Calculations on the (100) surface of FeCoPt2 (I4/mmm) (5.7 Å film) with BEEF-vdW yield a net moment of 1.5 μB per atom. Calculations on Co4PdNi2 (Cm) with v2-sregTM yield a net moment of 1.2 μB per atom. With HSEsol, we obtain for the (110) surface of Co2Pd2Ni (I4mm) (thickness t = 7.4 Å) a net moment of 1.1 μB per atom. With HSEsol, we obtain for the (11-20) surface of La2FeSnO6 (R-3) (thickness t = 5.8 Å) (remark: not the ground state) a net moment of 0.4 μB per atom. Calculations on the (100) surface of CeRh2Sn2 (P4/nmm) (thickness t = 4.4 Å) with DFT (PBEsol) yield a net moment of 0.0 μB per atom. With DFT (r2SCAN), we obtain for the (001) surface of Fe2Pt2Pd5 (C2/m) (thickness t = 7.8 Å) a net moment of 1.1 μB per atom. Calculations on a two-dimensional structure of HfVSnS6 (Cm) (2 monolayers) with HSEsol yield a net moment of 0.1 μB per atom. With hybrid DFT (HSE06), we obtain for CeNiBi (F-43m) a net moment of 0.3 μB per atom. With PBEsol+SOC, we obtain for the (100) surface of YbFe2Ge2 (I4/mmm) (thickness t = 3.9 Å) (remark: 4f moments left out) a net moment of 0.7 μB per atom. With DFT (PBEsol), we obtain for the (11-20) surface of YIr2O6 (P-31m) (10.4 Å film) (remark: not the ground state; doubtful: the cells may differ in a second way, such as a distortion that only some of them made, so their differences needn't come from the stated change) a net moment of 0.0 μB per atom. With DFT (LDA), we obtain for the (110) surface of NbMnCoGa (F-43m) (thickness t = 4.2 Å) a net moment of 0.4 μB per atom. Calculations on a (110) film of IrCo2Al (about 7 Å thick) with hybrid DFT (HSE06) yield a net moment of 1.1 μB per atom. With HSE12, we obtain for a (110)-oriented film of Zr3Fe2Rh (around 9 Å thick, {110} surface in the parent cubic setting) a net moment of 0.3 μB per atom. Calculations on RbSmSe2 (R-3m) with hybrid DFT (HSE06) yield a net moment of 1.2 μB per atom. Calculations on the (010) surface of Mn2B (Fddd) (5.3 Å film) with DFT (LDA) (remark: doubtful) yield a net moment of 0.9 μB per atom. With hybrid DFT (HSE06), we obtain for the (101) surface of Rh5Ni4 (I4/mmm) (6.6 Å film) a net moment of 1.1 μB per atom. Calculations on terbium hexaboride (Pm-3m) with optPBE-vdW yield a net moment of 0.8 μB per atom. Calculations on a (0001)-oriented film of MnAu3 (~9 Å thick) with DFT (PBEsol) (remark: not the ground state) yield a net moment of 1.1 μB per atom. With hybrid DFT (HSE06), we obtain for AlCoNiAg (Pmmm) (remark: doubtful: it relaxed to a cell whose proportions differ from the given one's by over 8%) a net moment of 0.5 μB per atom. With DFT (r2SCAN), we obtain for Mn4PdNi5 (Pmmm) (remark: doubtful: it relaxed to a cell whose proportions differ from the given one's by over 8%) a net moment of 2.0 μB per atom. Calculations on the (100) surface of Cs4RhO4 (I4/m) (thickness t = 12.9 Å) with WC (remark: not the ground state) yield a net moment of 0.3 μB per atom. With hybrid DFT (HSE06), we obtain for the (110) surface of Zr2VTe4 (C2/m) (thickness t = 11.2 Å) a net moment of 0.3 μB per atom. With DFT (r2SCAN), we obtain for CsCl-type DyAl a net moment of 2.4 μB per atom. Calculations on a two-dimensional structure of PdV2Te6 (C2/m) (2 monolayers) with rVV10 yield a net moment of 0.3 μB per atom.